Ag₃TiF₇ (R3m), +1% uniaxial strain parallel to [112̄0]
functional: r²SCAN
strain energy: 0.180 meV per atom
uniaxial stress (tension positive): 0.424 GPa